DFT results

When near-interfacial oxygen vacancy in the GeO$_2$/Ge(001) system (a-GeO$_2$ side, 4.8 Å from interface 1, site with 2 Ge nearest neighbors) is calculated with TASK (remark: one site in one model; shallow levels aren't counted), the q for all E$_F$ within the Ge band gap is 0.00 e.